unsupported 6-cation-layer HfO2 (101) slab cleaved from the tetragonal P42/nmc phase, indexed to lattice parameters 3.6, 3.6 and 5.2 Å, clean slab, each 45 Å² surface cell containing 1 O vacancy and 2 Y on second-cation-layer Hf sites | one-shot HSE06 on r2SCAN+rVV10 orbitals and geometries (remark: not checked against measurements; the doped film is only metastable) | solution energy relative to bixbyite Y2O3 and monoclinic HfO2 -0.729 eV per Y
freestanding (100)-oriented Hf0.5Zr0.5O2 thin film 6 cation layers thick, cut from the ferroelectric orthorhombic Pca2_1 phase, polar axis c, Hf and Zr in alternate planes, 1×2 cell, bare, doped with 2 Y for Hf and 1 O vacancy per 51 Å² cell, dopants in the second cation layer at the face with the lower vacuum level before doping | one-shot HSE06 on r2SCAN+rVV10 orbitals and geometries (remark: not checked against measurements; the doped film is only metastable) | solution energy relative to bixbyite Y2O3 and monoclinic HfO2 0.544 eV per Y
a free-standing (101) film of 6 cation layers cut from tetragonal (P42/nmc) ZrO2, indexed on a 3.6 × 3.6 × 5.2 Å cell, bare, doped with 2 Y for Zr and 1 O vacancy per 45 Å² cell, dopants in the second cation layer | one-shot HSE06 on r2SCAN+rVV10 orbitals and geometries (remark: not checked against measurements) | solution energy relative to bixbyite Y2O3 and monoclinic ZrO2 -0.616 eV per Y